DFT results

compound & symmetry & functional & formation energy from the elements [eV per atom] \\
\hline
monoclinic Be2GeSiN4 & P21, No. 4 & r²SCAN & -1.08 \\
tetragonal Sc2HfTaOs4 & P4/mmm, No. 123 & r²SCAN & -0.63 \\
orthorhombic Ge2SbAs3 & Pbam, No. 55 & r²SCAN & -0.06 \\
hexagonal TmOs2 & P63/mmc, No. 194 & r²SCAN & -0.43 \\
rhombohedral Mg4Sb2Te & R-3m, No. 166 & vdW-DF-cx & -0.51 \\
cubic nitrosonium hexafluoroarsenate ((NO)(AsF6)) & I213, No. 199 & r²SCAN+rVV10 & -1.80 \\
Zr4InC3 & P63/mmc & GGA-PBEsol & -0.87 \\
orthorhombic NaAu2Tl & Cmcm, No. 63 & r²SCAN & -0.17 \\
monoclinic Hf4Ta8Sb3As & Cm, No. 8 & r²SCAN & -0.37 \\
hexagonal PrAg2Al3 & P6/mmm, No. 191 & GGA-PBEsol & -0.40 \\
tetragonal CaBeGe & P4/nmm, No. 129 & r²SCAN & -0.45 \\
Na2TaH6 & P-62m & r²SCAN & -0.23 \\